Computed values

Compound	Space group	Theory	Result
V2CSn MAX phase	-	DFT (PBEsol)	c33 270.3 GPa; c44 97.22 GPa; ν (Hill average) 0.267; polycrystalline P-wave velocity 5.824 km s⁻¹; aggregate shear-wave velocity V_S 3.283 km s⁻¹; θ_D from elastic constants 460.7 K
RhBi4	P4/nbm	DFT (PBEsol)	c33 81.34 GPa; c44 8.22 GPa; ν (Hill average) 0.374; polycrystalline P-wave velocity 2.845 km s⁻¹; aggregate shear-wave velocity V_S 1.276 km s⁻¹; θ_D from elastic constants 143.7 K
Al2Mg6Ba	P4/mmm	HSE06 hybrid DFT	c33 51.24 GPa; c44 37.19 GPa; ν (Hill average) 0.208
In3Hf5	P4/mmm	DFT (PBEsol)	c33 168.2 GPa; c44 72.27 GPa; ν (Hill average) 0.314; polycrystalline P-wave velocity 3.632 km s⁻¹; aggregate shear-wave velocity V_S 1.890 km s⁻¹; θ_D from elastic constants 227.5 K
CuMgP	P63/mmc	DFT (PBEsol)	c33 100.4 GPa; c44 16.24 GPa; ν (Hill average) 0.347
Zr2N2O	I4/mmm	DFT (PBEsol)	c33 272.5 GPa; c44 17.68 GPa; ν (Hill average) 0.386; polycrystalline P-wave velocity 6.964 km s⁻¹; aggregate shear-wave velocity V_S 3.001 km s⁻¹; θ_D from elastic constants 388.5 K
Hf2PdCu2	P4/mbm	DFT (PBEsol)	c33 215.9 GPa; c44 71.18 GPa; ν (Hill average) 0.333; polycrystalline P-wave velocity 4.436 km s⁻¹; aggregate shear-wave velocity V_S 2.219 km s⁻¹; θ_D from elastic constants 294.4 K
CuMoTi	P4/nmm	DFT (PBEsol)	c33 310.3 GPa; c44 79.99 GPa; ν (Hill average) 0.300; polycrystalline P-wave velocity 6.128 km s⁻¹; aggregate shear-wave velocity V_S 3.278 km s⁻¹; θ_D from elastic constants 450.3 K